Computed values

Formula & Symmetry & Method & Magnetization M [μ_B/atom] \\
\hline
Cr$_5$BaSe$_8$ & C2/m & DFT (r2SCAN) & 1.14 \\
VPd5Zn & P4/mmm & DFT (r2SCAN) & 0.00 \\